As measured, bulk Cu4Al3 (monoclinic) has a band gap of 0 eV (metallic, no gap).
Q: What does r2SCAN meta-GGA give for the (11-20) surface plane of Cu4Al3 (R-3m, No. 166) (6.7 Å thin film)?
A: The theoretical band-gap energy is 0.0 eV.

Q: What does DFT (PBE) give for an isolated sheet of platinum disulphide (PtS2) (P-3m1, No. 164) (1 monolayer) (remark: doubtful: it includes the strain energy of another functional's geometry)?
A: The E_form is -0.4 eV atom⁻¹.

Task: estimate the r2SCAN meta-GGA result for a Vac_Ge^{0} center in Cd2SnGeO6 (R3, No. 146) (supercell of 40 atoms).
Answer: net spin magnetic moment per cell 4 μ_B and largest atomic spin magnetic moment 0.505 μ_B

Q: What does SevenNet-0 (machine-learned potential) give for the (110) surface plane of CoPtAl2 (P4/mmm, No. 123) (4.2 Å thin film)?
A: The E_surf is 1.6 J/m^2.

Q: What does PET-OMat-S (machine-learned potential) give for the (110) surface of NbMnN (I41md) (7.4 Å film)?
A: The E_surf is 1.7 J/m^2.

Q: What does DFT (PBEsol) give for the (11-20) surface of CdZn4S5 (R3m) (5.8 Å film)?
A: The ⟨dNN⟩ is 2.289 Å, the film thickness t from the outermost nuclear positions is 4.445 Å and the min. internuclear distance is 2.241 Å.

Q: What does MACE-MPA-0 (machine-learned potential) give for the (001) surface plane of B1 indium mononitride (7.0 Å thin film)?
A: The E_surf is 0.8 J/m^2.

Task: estimate the MACE-MPA-0 (machine-learned potential) result for a Vac_Hf^{0} center in ordered Hf0.75Ti0.25O2 (P-43m, No. 215) (24-atom supercell, referenced to the pure elements).
Answer: defect formation energy 16.2 eV